B2 NiAl (Pm-3m) was studied in r²SCAN, where its formation energy equals -0.7 eV atom⁻¹. As measured, it has a formation enthalpy of -118.4 kJ/mol (cubic, 298 K).

SrNi4Si (Pnma) was studied in r²SCAN, where its formation energy equals -0.2 eV atom⁻¹.